Within PBE+D3(BJ), Sb_Hf in TiHfS4 (P-3m1, #164) (25% Sb-doped) (remark: doubtful: the moment doesn't fit the electron count, so bands are partly filled on this k-mesh) is found to have a net spin moment of the cell of 0.555 μB and a largest spin moment on one atom of 0.090 μB.
Sb_Mg in zincblende magnesium telluride (3.7% Sb-doped) was studied in PBE, where its net spin moment of the cell equals 0.997 μB and its largest spin moment on one atom equals 0.222 μB.
Within LDA, Mo_Ta in NbTaLi2O6 (R3, #146) (sublattice concentration 1/4) (remark: doubtful) is found to have a net spin moment of the cell of 0.332 μB and a largest spin moment on one atom of 0.197 μB.
Within PBEsol, Ti_La in lanthanum copper oxyselenide (P4/nmm, #129) (sublattice concentration 1/8) is found to have a net spin moment of the cell of 1 μB and a largest spin moment on one atom of 0.668 μB.